Crystal; Symmetry; Case; Theory; Remark; Result
Cu3Au-type TiIr3; -; r2SCAN structure; HSE06 + Boltzmann transport with a constant mean free path; the same calculation in r2SCAN missed its lab check; "apparent carrier density from the size of the mean Hall coefficient at 295 K 3.06 ×10²² cm⁻³; Hall mobility at 295 K per nm of mean free path 2.16 cm²/(V s)"
Zr6CuBi2; P-62m; r2SCAN structure; PBEsol + Boltzmann transport with a constant mean free path; "the same calculation in r2SCAN missed its lab check; so anisotropic that a polycrystal's value can lie far from the mean"; "apparent carrier density from the size of the mean Hall coefficient at 295 K 0.748 ×10²² cm⁻³; Hall mobility at 295 K per nm of mean free path 4.40 cm²/(V s)"
LaNi4Si; Cmmm; r2SCAN structure, axes c < a < b; PBEsol + Boltzmann transport with a constant mean free path; the same calculation in r2SCAN missed its lab check; "apparent carrier density from the size of the mean Hall coefficient at 295 K 6.87 ×10²² cm⁻³; Hall mobility at 295 K per nm of mean free path 0.764 cm²/(V s)"
rutile niobium dioxide; -; r2SCAN structure; HSE06 + Boltzmann transport with a constant mean free path; "the same calculation in r2SCAN missed its lab check; the lattice has imaginary phonons at 295 K in one or more functionals; so anisotropic that a polycrystal's value can lie far from the mean"; "apparent carrier density from the size of the mean Hall coefficient at 295 K 0.848 ×10²² cm⁻³; Hall mobility at 295 K per nm of mean free path 5.11 cm²/(V s)"
rutile PtO2; P42/mnm; r2SCAN structure; r2SCAN + Boltzmann transport with a constant mean free path; "this method missed its lab check; it has a gap, or nearly one, in some functional, so may be no metal; the lattice has imaginary phonons at 295 K in one or more functionals"; "apparent carrier density from the size of the mean Hall coefficient at 295 K 0.713 ×10²² cm⁻³; Hall mobility at 295 K per nm of mean free path 2.44 cm²/(V s)"
orthorhombic YVB4; Pbam, orthorhombic; r2SCAN structure, axes c < a < b; r2SCAN + Boltzmann transport with a constant mean free path; "this method missed its lab check; the bands' parts of the mean Hall coefficient nearly cancel, so unequal scattering could change even its sign; so anisotropic that a polycrystal's value can lie far from the mean"; "apparent carrier density from the size of the mean Hall coefficient at 295 K 0.680 ×10²² cm⁻³; Hall mobility at 295 K per nm of mean free path 2.13 cm²/(V s)"
La6Pd13Zn4; Im-3m; r2SCAN structure; LAK + Boltzmann transport with a constant mean free path; the same calculation in r2SCAN missed its lab check; "apparent carrier density from the size of the mean Hall coefficient at 295 K 4.09 ×10²² cm⁻³; Hall mobility at 295 K per nm of mean free path 0.585 cm²/(V s)"
Pt3Si; Pnma; r2SCAN structure, axes c < a < b; LAK + Boltzmann transport with a constant mean free path; the same calculation in r2SCAN missed its lab check; "apparent carrier density from the size of the mean Hall coefficient at 295 K 1.55 ×10²² cm⁻³; Hall mobility at 295 K per nm of mean free path 1.42 cm²/(V s)"
CaBe2Ge2-type YIr2Si2; -; r2SCAN structure; PBEsol + Boltzmann transport with a constant mean free path; "the same calculation in r2SCAN missed its lab check; so anisotropic that a polycrystal's value can lie far from the mean"; "apparent carrier density from the size of the mean Hall coefficient at 295 K 2.53 ×10²² cm⁻³; Hall mobility at 295 K per nm of mean free path 1.60 cm²/(V s)"
fcc scandium dihydride; -; r2SCAN structure; LAK + Boltzmann transport with a constant mean free path; the same calculation in r2SCAN missed its lab check; "apparent carrier density from the size of the mean Hall coefficient at 295 K 44.4 ×10²² cm⁻³; Hall mobility at 295 K per nm of mean free path 0.111 cm²/(V s)"
ε1-copper germanide; Pmmn, orthorhombic; r2SCAN structure, axes a < c < b; HSE06 + Boltzmann transport with a constant mean free path; the same calculation in r2SCAN missed its lab check; "apparent carrier density from the size of the mean Hall coefficient at 295 K 5.72 ×10²² cm⁻³; Hall mobility at 295 K per nm of mean free path 1.15 cm²/(V s)"
tetragonal SrNiSn3; I4mm, tetragonal; r2SCAN structure; r2SCAN + Boltzmann transport with a constant mean free path; "this method missed its lab check; the bands' parts of the mean Hall coefficient nearly cancel, so unequal scattering could change even its sign"; "apparent carrier density from the size of the mean Hall coefficient at 295 K 6.81 ×10²² cm⁻³; Hall mobility at 295 K per nm of mean free path 0.466 cm²/(V s)"
La6Ge3I5; C2/m; r2SCAN structure, axes b < c < a; PBEsol + Boltzmann transport with a constant mean free path; "the same calculation in r2SCAN missed its lab check; without dispersion, so weakly bound layers or chains may lie too far apart; so anisotropic that a polycrystal's value can lie far from the mean"; "apparent carrier density from the size of the mean Hall coefficient at 295 K 0.222 ×10²² cm⁻³; Hall mobility at 295 K per nm of mean free path 4.02 cm²/(V s)"
ScCu4Sn; F-43m; r2SCAN structure; LAK + Boltzmann transport with a constant mean free path; "the same calculation in r2SCAN missed its lab check; the lattice has imaginary phonons at 295 K in one or more functionals"; "apparent carrier density from the size of the mean Hall coefficient at 295 K 2.47 ×10²² cm⁻³; Hall mobility at 295 K per nm of mean free path 1.93 cm²/(V s)"
Li2CdPb; F-43m; r2SCAN structure; HSE06 + Boltzmann transport with a constant mean free path; "the same calculation in r2SCAN missed its lab check; the lattice has imaginary phonons at 295 K in one or more functionals"; "apparent carrier density from the size of the mean Hall coefficient at 295 K 0.513 ×10²² cm⁻³; Hall mobility at 295 K per nm of mean free path 2.36 cm²/(V s)"
niobium trisulfide-HP; P21/m, monoclinic; r2SCAN structure, axes b < a < c; PBEsol + Boltzmann transport with a constant mean free path; "the same calculation in r2SCAN missed its lab check; without dispersion, so weakly bound layers or chains may lie too far apart; so anisotropic that a polycrystal's value can lie far from the mean; numerically unsure, as it hardly conducts in one direction"; apparent carrier density from the size of the mean Hall coefficient at 295 K 0.235 ×10²² cm⁻³